Calculated properties

| crystal | case | theory | remark | result |
|---|---|---|---|---|
| bare bixbyite Y2O3(111) | C atom (in C2H5O; bonded to 3 H and C) of reacted EtOH (split into C2H5O (on Y) and H (on O)), coverage 0.52 per nm² | HSE06 ΔSCF on r2SCAN+rVV10 geometries | not checked against measurements; other products may be lower | C 1s binding energy shift referenced to gas-phase ethanol (C bonded to 3 H and C) -0.51 eV |
| amorphous SiO2 surface at a coverage of 4.1 OH per nm² | C atom (in a molecule with no bond to the surface; bonded to 3 H and C; one of 4 alike) of intact adsorbed SiH3(NiPr2), θ = 0.69 nm⁻² | r2SCAN ΔSCF on r2SCAN+rVV10 geometries | not checked against measurements; one small patch, and a learned potential made the glass; the surface is metastable, as it has a lower form; at best metastable, as a reacted form is lower | C 1s binding energy shift relative to C bonded to 3 H and C in gas-phase SiH3(NiPr2) 0.09 eV; C 1s chemical shift in the initial-state approximation, referenced to carbon bonded to 3 H and one C in the free SiH3(NiPr2) molecule 0.67 eV |